lithium indium sulfide LiInS (space group P4/nmm, #129)
functional: HSE
calculated band gap Eg: 0.73 eV

V3Mn6C (space group I4/mmm), no spin
functional: r²SCAN
calculated band gap Eg: 0.00 eV

Heusler Co2ZrSn (space group Fm-3m)
functional: GGA-PBEsol
calculated band gap Eg: 0.00 eV

gadolinium iridium oxide Gd2IrO5 (space group Immm, #71)
functional: r²SCAN
calculated band gap Eg: 0.00 eV

Rh2O3 (rhodium(III) oxide) (space group R-3c, #167)
functional: HSE
calculated band gap Eg: 2.53 eV
experimental value: optical gap = 1.22 eV (Rh2O3-I, corundum, indirect, weak transition near 830 nm, reflectance)

barium nickel palladium oxide Ba2NiPdO5 (space group P-1, #2)
functional: r²SCAN+U
calculated band gap Eg: 0.88 eV

InAlSe2S (space group Cmc2_1, #36)
functional: r²SCAN+rVV10
calculated band gap Eg: 1.87 eV

Sr2DyOsO6 (space group C2/m)
functional: HSE
remark: 4f levels left out
calculated band gap Eg: 2.15 eV

Ba3Fe2B4C4AsP (space group Aea2)
functional: r²SCAN
calculated band gap Eg: 0.00 eV

strontium zirconium vanadium nitride SrZr2VN5 (space group P6_3/mmc, #194)
functional: r²SCAN
calculated band gap Eg: 0.00 eV

ScAg3Sb2 (space group P4/nmm)
functional: r²SCAN+rVV10
calculated band gap Eg: 0.00 eV

copper aluminum oxide Cu3AlO6 (space group Ia-3, #206)
functional: r²SCAN
calculated band gap Eg: 0.43 eV

Ni2O(OH)2 (space group R-3m)
functional: HSE06+D3
calculated band gap Eg: 4.83 eV

BeB2O4 (space group I-42d)
functional: r²SCAN
calculated band gap Eg: 8.41 eV

indium aluminum tin oxide InAlSnO5 (space group Pnnm, #58)
functional: r²SCAN+rVV10
calculated band gap Eg: 2.43 eV

rhombohedral arsenic triiodide (space group R-3, #148)
functional: HSE
calculated band gap Eg: 2.94 eV
experimental value: band gap = 2.31 eV (90 K, indirect, optical absorption)

rubidium aluminum silicide Rb4Al4Si19 (space group R3c, #161)
functional: an optimally tuned hybrid with spin-orbit coupling
calculated band gap Eg: 1.14 eV

tungsten silicide W4Si3 (space group P4/nmm, #129)
functional: r²SCAN
calculated band gap Eg: 0.00 eV

GdIBr (space group R3m, #160)
functional: HSE
calculated band gap Eg: 0.91 eV

KMnMoO4F (space group C2/c, #15)
functional: HSE
calculated band gap Eg: 4.03 eV

barium cobalt indium oxide BaCoInO4 (space group P-1, #2)
functional: r²SCAN+U
calculated band gap Eg: 0.94 eV

cobalt zirconium oxide Co2ZrO4 (space group I4_1/a, #88)
functional: HSE
calculated band gap Eg: 2.71 eV

sodium gold hafnium oxide NaAuHfO3 (space group C2/m, #12)
functional: r²SCAN
calculated band gap Eg: 2.17 eV

LaNdMn2As2Te2 (space group P2_1/m, #11)
functional: HSE
remark: 4f levels left out
calculated band gap Eg: 0.63 eV

barium strontium rhenium oxide BaSrRe2O6 (space group Fm-3m, #225)
functional: HSE
calculated band gap Eg: 2.49 eV

CuZrO3 (space group P-1)
functional: r²SCAN
calculated band gap Eg: 0.59 eV

Sc3ZrO5N (space group I2_12_12_1, #24)
functional: HSE
calculated band gap Eg: 3.81 eV

lutetium cadmium tin oxide Lu6CdSnO12 (space group C2/c, #15)
functional: HSE
calculated band gap Eg: 4.08 eV

ReCoCu2AuGe (space group Cm)
functional: r²SCAN
calculated band gap Eg: 0.00 eV

Pt2Rh3O7 (space group P3)
functional: r²SCAN
calculated band gap Eg: 0.00 eV

calcium vanadium oxide Ca4VO5 (space group R-3m, #166)
functional: r²SCANh
calculated band gap Eg: 2.60 eV

beryllium molybdenum nitride BeMoN2 (space group R3m, #160)
functional: HSE
calculated band gap Eg: 1.75 eV